According to PBEsol on HSE06 geometries, an N vacancy (charge +1; 0.9 Å into the GaN from the interface at the N face (000-1) of GaN; nearest its centre are Ga at 1.9 Å, Ga at 1.9 Å and Ga at 1.9 Å) in a stack of GaN(0001)–Al₂O₃ interface structure (remark: atoms' shifts narrowly missed their lab check; one small model of the interface; the glass has partly ordered) has a defect-induced ΔE_B(Ga 2p) (initial state, averaged over 2 atoms 1.9 Å from the defect center, lower of 2 distinct values there) of 0.79 eV, a defect-induced Ga 2p core-level binding energy shift (initial-state approximation, single atom at 1.9 Å from the defect centre, higher-valued of 2 groups there) of 0.89 eV, an initial-state shift in the 2p binding energy of one aluminum atom caused by the defect centered 2.5 Å away of 0.53 eV, an initial-state shift in the 1s binding energy of one oxygen atom caused by the defect centered 2.6 Å away of 0.87 eV, an initial-state shift in the 1s binding energy of one oxygen atom caused by the defect centered 2.7 Å away of 0.60 eV and an initial-state shift in the 1s binding energy of one oxygen atom caused by the defect centered 2.8 Å away of 0.81 eV.